## diamond cubic Si (Fd-3m), interstitial Ta, charge +2, spin 3/2, about Td symmetry, nucleus: Si with 4 Si at 2.35 to 2.44 Å and 1 Ta at 2.79 Å, 2.79 Å from the atom with the most spin, mean of 6 alike
PBEsol on HSE06 geometries results
remark: sensitive to the k-mesh
net spin on the atom (in its Voronoi cell): 0.100 electrons